monoclinic Rh3CaAs2 (40-1) [C2/m] by r²SCAN -> work function 3.63 eV